First-principles data

[DFT (PBE)] FeCoB2 in Pbcm, No. 57, 2 + 2 superlattice (remark: not the ground state): average nearest-neighbor distance around Fe (CN = 7) = 2.126 Å